First-principles data

Within PBEsol, Y₆N₅F [C2/m] is found to have a volume per atom of 14.3 Å³/atom.